In the lab, CaF2 (Fm-3m) shows an ionisation energy of 11.96 eV (printed as work function, Fermi energy plus half the gap).
Task: estimate the r²SCAN+D4 result for the (311) surface plane of cubic calcium fluoride [Fm-3m] (film thickness 21.2 Å).
Answer: ionization energy 7.65 eV

Q: What does MACE-MPA-0 (machine-learned potential) give for RuCo2Ni2RhAl6 [Pmm2]?
A: The bulk modulus K is 184 GPa.

Q: What does DFT (LDA) give for KLi2SbSe4 [I-42m] (remark: doubtful: it includes the strain energy of another functional's geometry)?
A: The formation energy from the elements is -0.81 eV/atom.

Task: estimate the DFT-PBEsol result for a neutral Au-on-Pd antisite defect in hexagonal AuPdO2 [P63/mmc] (32-atom cell, μi = μi(pure element)).
Answer: formation energy 1.57 eV